{"compound": "CH3F* dissociation to CH3* + F* at the (321) surface of molybdenum", "method": "harmonic transition-state theory on RPBE//rev-vdW-DF2", "log10 of the forward rate constant in s⁻¹ at 200 °C": 6.9, "log10 of the forward rate constant in s⁻¹ at 300 °C": 7.7, "log10 of the forward rate constant in s⁻¹ at 400 °C": 8.3, "log₁₀(k_−1/s⁻¹), reverse step, per site with θ = 1 for each reacting adsorbate, T = 300 °C": -16.5, "log10 of the reaction probability per gas-surface collision at 300 °C": -6.7}
{"compound": "surface reaction Ir(CH2CHCH2)* + O* ⟶ Ir(CH2CHCH)* + OH* on the Ir(111) slab", "method": "harmonic transition-state theory on r²SCAN+rVV10//rev-vdW-DF2", "remark": "the same calculation in rev-vdW-DF2 missed its lab check on barriers", "log10 of the forward reaction rate per site in s⁻¹ at unit coverages and 200 °C": -1.9, "log10 of the forward reaction rate per site in s⁻¹ at unit coverages and 300 °C": 0.5, "log10 of the forward reaction rate per site in s⁻¹ at unit coverages and 400 °C": 2.3, "log₁₀(k_−1/s⁻¹), reverse step, per site with θ = 1 for each reacting adsorbate, T = 300 °C": 5.3}
{"compound": "reaction Al(Me-amd)(CH3)* → Al(CH3)* + Me-amd* on Ru(0001)", "system": "Me-amd: N,N'-dimethylacetamidinate", "method": "harmonic transition-state theory on rev-vdW-DF2", "remark": "this method missed its lab check on barriers", "log10 of the forward rate constant in s⁻¹ at 200 °C": 9.3, "log10 of the forward rate constant in s⁻¹ at 300 °C": 10.1, "log10 of the forward rate constant in s⁻¹ at 400 °C": 10.6, "log₁₀(k_−1/s⁻¹), reverse step, per site with θ = 1 for each reacting adsorbate, T = 300 °C": 9.2}
{"compound": "the reaction Al(N(CH3)2)2* + TiBr4* → Al(N(CH3)2)2Br* + TiBr3* on Al-terminated γ-TiAl(110)", "method": "harmonic transition-state theory on r²SCAN+rVV10//rev-vdW-DF2", "remark": "the same calculation in rev-vdW-DF2 missed its lab check on barriers; the energy of spin polarization is rev-vdW-DF2's; the program warned about an electronic state; close to its periodic image, so may depend on the cell's size; a lower minimum lies just before the saddle; the slab's lower magnetic state isn't used", "log10 of the forward reaction rate per site in s⁻¹ at unit coverages and 200 °C": 9.3, "log10 of the forward reaction rate per site in s⁻¹ at unit coverages and 300 °C": 9.9, "log10 of the forward reaction rate per site in s⁻¹ at unit coverages and 400 °C": 10.3}
{"compound": "CH3NCH2* dissociation to CH3NCH* + H* at the (111) surface of rhodium", "method": "harmonic transition-state theory on r²SCAN+rVV10//rev-vdW-DF2", "remark": "the same calculation in rev-vdW-DF2 missed its lab check on barriers; the slab's lower magnetic state isn't used", "log10 of the forward rate constant in s⁻¹ at 200 °C": 10.7, "log10 of the forward rate constant in s⁻¹ at 300 °C": 11.2, "log10 of the forward rate constant in s⁻¹ at 400 °C": 11.5, "log₁₀(k_−1/s⁻¹), reverse step, per site with θ = 1 for each reacting adsorbate, T = 300 °C": 6.5, "log10 of the reaction probability per gas-surface collision at 300 °C": 0.0}
{"compound": "decomposition of adsorbed TaF4 to adsorbed TaF3 and adsorbed F on the nitrogen-terminated (10-11) face of ε-TaN", "method": "harmonic transition-state theory on r²SCAN+rVV10//rev-vdW-DF2", "remark": "the same calculation in rev-vdW-DF2 missed its lab check on barriers", "log10 of the forward rate constant in s⁻¹ at 200 °C": 8.0, "log10 of the forward rate constant in s⁻¹ at 300 °C": 8.9, "log10 of the forward rate constant in s⁻¹ at 400 °C": 9.6, "log₁₀(k_−1/s⁻¹), reverse step, per site with θ = 1 for each reacting adsorbate, T = 300 °C": 3.3}
{"compound": "surface reaction NH3* + O* → NH2* + OH* on the Al-terminated Al3Ti(110) surface", "method": "harmonic transition-state theory on rev-vdW-DF2", "remark": "this method missed its lab check on barriers; the barrier may be too low, as DFT didn't follow the whole path", "log10 of the forward reaction rate per site in s⁻¹ at unit coverages and 200 °C": 1.8, "log10 of the forward reaction rate per site in s⁻¹ at unit coverages and 300 °C": 3.4, "log10 of the forward reaction rate per site in s⁻¹ at unit coverages and 400 °C": 4.6, "log₁₀(k_−1/s⁻¹), reverse step, per site with θ = 1 for each reacting adsorbate, T = 300 °C": 7.3}
{"compound": "decomposition of adsorbed Al(Me-amd)I to adsorbed Al(Me-amd) and adsorbed I on CoAl(110) terminated by both Al and Co", "system": "Me-amd: N,N'-dimethylacetamidinate", "method": "harmonic transition-state theory on r²SCAN+rVV10//rev-vdW-DF2", "remark": "the same calculation in rev-vdW-DF2 missed its lab check on barriers; a bond is so stretched that an adsorbate may be little more than its pieces; the slab's lower magnetic state isn't used", "log10 of the forward rate constant in s⁻¹ at 200 °C": 10.4, "log10 of the forward rate constant in s⁻¹ at 300 °C": 10.7, "log10 of the forward rate constant in s⁻¹ at 400 °C": 10.9}
{"compound": "dissociation of adsorbed RhCl into adsorbed Rh and adsorbed Cl on Al/Rh-terminated RhAl(110)", "method": "harmonic transition-state theory on RPBE//rev-vdW-DF2", "log10 of the forward rate constant in s⁻¹ at 200 °C": 11.4, "log10 of the forward rate constant in s⁻¹ at 300 °C": 11.6, "log10 of the forward rate constant in s⁻¹ at 400 °C": 11.7, "log₁₀(k_−1/s⁻¹), reverse step, per site with θ = 1 for each reacting adsorbate, T = 300 °C": 11.0}
{"compound": "SiH2I2* dissociation to SiH2I* + I* on Si-terminated IrSi(011) (cell axes ordered b < a < c)", "method": "harmonic transition-state theory on rev-vdW-DF2", "remark": "this method missed its lab check on barriers; it probably has a faster way to split; the saddle is mainly another motion than the bond's breaking; further bonds break past the saddle", "log10 of the forward rate constant in s⁻¹ at 200 °C": 10.0, "log10 of the forward rate constant in s⁻¹ at 300 °C": 10.4, "log10 of the forward rate constant in s⁻¹ at 400 °C": 10.7, "log₁₀(k_−1/s⁻¹), reverse step, per site with θ = 1 for each reacting adsorbate, T = 300 °C": -5.9, "log10 of the reaction probability per gas-surface collision at 300 °C": -0.3}
{"compound": "decomposition of adsorbed SiClN(C(CH3)(NCH(CH3)2))(CH(CH3)2) to adsorbed SiN(C(CH3)(NCH(CH3)2))(CH(CH3)2) and an adsorbed chlorine atom on the silicon-terminated (111) surface of CoSi2", "method": "harmonic transition-state theory on optB88-vdW//rev-vdW-DF2", "remark": "the same calculation in rev-vdW-DF2 missed its lab check on barriers; the saddle is mainly another motion than the bond's breaking", "log10 of the forward rate constant in s⁻¹ at 200 °C": 3.4, "log10 of the forward rate constant in s⁻¹ at 300 °C": 5.0, "log10 of the forward rate constant in s⁻¹ at 400 °C": 6.1, "log₁₀(k_−1/s⁻¹), reverse step, per site with θ = 1 for each reacting adsorbate, T = 300 °C": 5.0}
{"compound": "Mo(NH2)I2* → Mo(NH2)I* + I* on the Mo/N-terminated β-Mo2N(001) surface", "method": "harmonic transition-state theory on r²SCAN+rVV10//rev-vdW-DF2", "remark": "the same calculation in rev-vdW-DF2 missed its lab check on barriers; the program warned about an electronic state", "log10 of the forward rate constant in s⁻¹ at 200 °C": 10.4, "log10 of the forward rate constant in s⁻¹ at 300 °C": 10.8, "log10 of the forward rate constant in s⁻¹ at 400 °C": 11.0, "log₁₀(k_−1/s⁻¹), reverse step, per site with θ = 1 for each reacting adsorbate, T = 300 °C": 6.8}
{"compound": "reaction Al(acac)(CH3)* → Al(CH3)* + acac* on Cu(111)", "system": "acac: acetylacetonate", "method": "harmonic transition-state theory on r²SCAN+rVV10//rev-vdW-DF2", "remark": "the same calculation in rev-vdW-DF2 missed its lab check on barriers", "log10 of the forward rate constant in s⁻¹ at 200 °C": -6.1, "log10 of the forward rate constant in s⁻¹ at 300 °C": -2.7, "log10 of the forward rate constant in s⁻¹ at 400 °C": -0.3, "log₁₀(k_−1/s⁻¹), reverse step, per site with θ = 1 for each reacting adsorbate, T = 300 °C": 11.6}
{"compound": "CH3CH2CH3* → CH3CHCH3* + H* on the Mo/Si-terminated (110) surface of tetragonal MoSi2", "method": "harmonic transition-state theory on RPBE//rev-vdW-DF2", "remark": "the reactant is unbound in this method, so this means little", "log10 of the forward rate constant in s⁻¹ at 200 °C": -0.4, "log10 of the forward rate constant in s⁻¹ at 300 °C": 1.8, "log10 of the forward rate constant in s⁻¹ at 400 °C": 3.3}
{"compound": "CH2NC(CH3)NC* dissociation to CHNC(CH3)NC* + H* at the (111) surface of nickel", "method": "harmonic transition-state theory on optB88-vdW//rev-vdW-DF2", "remark": "the same calculation in rev-vdW-DF2 missed its lab check on barriers", "log10 of the forward rate constant in s⁻¹ at 200 °C": 7.7, "log10 of the forward rate constant in s⁻¹ at 300 °C": 8.7, "log10 of the forward rate constant in s⁻¹ at 400 °C": 9.4, "log₁₀(k_−1/s⁻¹), reverse step, per site with θ = 1 for each reacting adsorbate, T = 300 °C": 7.4}
{"compound": "NHN* dissociation to N2* + H* at the (110) surface of tungsten", "method": "harmonic transition-state theory on optB88-vdW//rev-vdW-DF2", "remark": "the same calculation in rev-vdW-DF2 missed its lab check on barriers", "log10 of the forward rate constant in s⁻¹ at 200 °C": 1.8, "log10 of the forward rate constant in s⁻¹ at 300 °C": 3.9, "log10 of the forward rate constant in s⁻¹ at 400 °C": 5.3, "log₁₀(k_−1/s⁻¹), reverse step, per site with θ = 1 for each reacting adsorbate, T = 300 °C": -0.3}